Calculated properties

| compound | symmetry | case | functional | remark | result |
|---|---|---|---|---|---|
| Sn4HfSSe9 | - | Cl incorporated on the Se sublattice (ClSe) (site 2 of 9) in a sheet, 1 of 18 replaced | AM05 | doubtful | net spin moment of the cell 0.011 μB; largest spin moment on one atom 0.001 μB |
| trigonal Sn2SrTe3(11-20) | #164 | 6.8 Å thick film | PBEsol | - | ionization potential 3.92 eV |